DFT results

W2TiMoTe8 (Pmm2) by TM (remark: doubtful: it includes the strain energy of another functional's geometry) → energy of formation -0.29 eV/atom